DFT results

| Formula | Symmetry | System | Functional | Remark | Result |
|---|---|---|---|---|---|
| monoclinic Sr3In8Sn3 | C2/m | neutral tin vacancy (10-fold site), 28-atom supercell | DFT (r2SCAN) | - | density of states within about 0.4 eV of the Fermi level 0.374 states/eV per atom |
| monoclinic PtPdNi2 | Cm | neutral palladium vacancy, 36-atom supercell | DFT (r2SCAN) | - | density of states within about 0.4 eV of the Fermi level 0.919 states/eV per atom; spin polarisation near the Fermi level -62.79 %; net spin moment of the cell 20.97 μB; largest spin moment on one atom 1.040 μB |
| tetragonal Sc3CoCu2 | P4/mmm | tantalum substituting for scandium (14-fold site), 1-in-12 replacement | DFT (PBEsol) | - | density of states within about 0.4 eV of the Fermi level 0.834 states/eV per atom; net spin moment of the cell 0.000 μB; largest spin moment on one atom 0.000 μB |
| orthorhombic Mo3VS6Se2 | Imm2 | - | r2SCAN+D3(BJ) | doubtful | density of states within about 0.4 eV of the Fermi level 0.283 states/eV per atom |
| PtCoO2 | R-3m | V substituting for Pt, 1 in 7 | hybrid DFT (HSE06) | - | density of states within about 0.4 eV of the Fermi level 0.099 states/eV per atom; spin polarisation near the Fermi level 25.36 %; net spin moment of the cell 2.184 μB; largest spin moment on one atom 1.821 μB |
| tetragonal Ca4MgGa3 | P4/mmm | - | DFT (r2SCAN) | - | density of states within about 0.4 eV of the Fermi level 0.433 states/eV per atom |
| TaNbNi2Al4 | Cm | W substituting for Ta, 1 in 4 | DFT (r2SCAN) | - | density of states within about 0.4 eV of the Fermi level 0.670 states/eV per atom |
| rhombohedral Y2BiTe | R-3m | iodine substituting for tellurium, 1-in-7 replacement | DFT (r2SCAN) | - | density of states within about 0.4 eV of the Fermi level 0.451 states/eV per atom |
| hexagonal SrRh6As4 | P-6m2 | neutral arsenic-on-rhodium antisite (12-fold site), 33-atom supercell | hybrid DFT (HSE06) | - | density of states within about 0.4 eV of the Fermi level 0.355 states/eV per atom |
| tetragonal MgLa2Y | I-4m2 | neutral magnesium-on-lanthanum antisite (site 2 of 2), 36-atom supercell | DFT (PBEsol) | - | density of states within about 0.4 eV of the Fermi level 1.432 states/eV per atom |
| tetragonal La2Ni3P4 | P-4m2 | - | mBEEF | - | density of states within about 0.4 eV of the Fermi level 0.388 states/eV per atom |
| tetragonal VNi2Zn | P4/mmm | aluminum substituting for zinc, 1-in-8 replacement | hybrid DFT (HSE06) | - | density of states within about 0.4 eV of the Fermi level 0.449 states/eV per atom |